First-principles data

InGa6As3Sb4 in R3m by MACE-MPA-0 (machine-learned potential) => volume 28.2 Å³ per atom
CuKPb2S2F2 in P-4m2 by HSE06 => calculated smallest direct gap 2.549 eV
SnHgAg2Se3Te in Cm by MACE-MPA-0+D3(BJ) (machine-learned potential) => formation energy -0.18 eV per atom
C5H4N2Se2 in P21/m by r2SCAN+D3(BJ) => volume 11.8 Å³ per atom
NbYGe in I4/mmm by BEEF-vdW => formation energy -0.62 eV per atom
Al6Te2Se3S in P3m1, +1% biaxial strain in the (0001) plane by HSEsol => calculated smallest direct gap 2.204 eV
In2Ga3As5 in Imm2, +2% biaxial strain in the (001) plane by GW (G0W0@HSE06) => calculated band gap 0.75 eV [measured: Ga0.6In0.4As (alloy, F-43m): band gap = 0.9 eV (polycrystal, direct, n-type, extrapolated to 0 K, optical absorption)]
In2Co2Y3La in Cm, +2% biaxial strain in the (001) plane by PBEsol => volume 24.1 Å³ per atom
MgV2O5 in Cmcm, +2.4% uniaxial strain along [001] by r2SCAN => volume 12.7 Å³ per atom
Zn3Rh12Cr in P4/mmm by PBEsol => density of states within about 0.4 eV of the Fermi level 1.091 states/eV per atom, spin polarisation near the Fermi level 5.06 %, shear modulus (Hill average) 103.7 GPa, Young's modulus (Hill average) 273.1 GPa, elastic constant C11 338.4 GPa, elastic constant C12 207.4 GPa
GaPd2Sc in Cmcm by PBEsol => formation energy -0.87 eV per atom
WAg3 in Pm-3m by PBEsol => density of states within about 0.2 eV of the Fermi level 2.112 states/eV per atom, mean Fermi velocity 1.742 10⁵ m/s